Calculated properties

An ordered monolayer of the carboxylic acid C7H6O2 (R-COOH → RCOO* + ½ H2, R = phenyl) on bare CoSi2(111), ending in a Si-Co-Si trilayer (4.1 molecules per nm², 2 per cell) was studied in rev-vdW-DF2 (remark: this kind of calculation missed its lab check; such changes were mostly too negative), where its work function shift ΔΦ on coating equals -2.56 eV.

cubic intermetallic CuBe in No. 221 (in shear on (110) along [001], other stresses relaxed) was studied in RPBE (remark: the same calculation in r2SCAN missed its lab check; in r2SCAN an instability sets in before the peak), where its theoretical shear strength at the first true-stress peak equals 15.5 GPa.

Within r2SCAN + T-matrix and Boltzmann transport, a vacancy on Ga's site in zinc-blende GaSb in F-43m (charge -3, no free-carrier scattering, 1e20 defects/cm³) (remark: this method missed its lab check on dopants that give free carriers; the defect's scattering is probably a little low; a lower structure may have been missed; this charge state may not be the stable one) is found to have a phononic thermal conductivity kph at 200 K of 16.1 W/(m·K), a phononic thermal conductivity kph at 400 K of 10.4 W/(m·K) and a phononic thermal conductivity kph at 600 K of 7.81 W/(m·K).

Within PBEsol on rescaled r2SCAN geometries, cleavage fracture on (111) planes in cubic hafnium nitride (HfN) in No. 225 (cut between atomic planes 1.31 Å apart, with N outermost on one side and Hf on the other) (remark: not checked against measurements; may be of another magnetic state) is found to have a relaxed W_sep (1×1 cell, total for the two surfaces) of 6.18 J m⁻², an unrelaxed cleavage energy (total for both faces) of 9.55 J m⁻² and a critical stress σc for rigid cleavage, estimated at the r²SCAN peak-stress opening of 58.0 GPa.